PBE0-D3(BJ) run on gas-phase reaction YCp3(OH2) → YCp3 + H2O finished: Y-O distance to the leaving ligand in the reactant = 2.474 Å, total Wiberg-Mayer bond order to the leaving ligand = 0.28, relaxed force constant of the bond that breaks = 53 N/m, Bader charge on the leaving ligand in the reactant = 0.01 e, electronic dissociation energy to unrelaxed fragments = 67 kJ/mol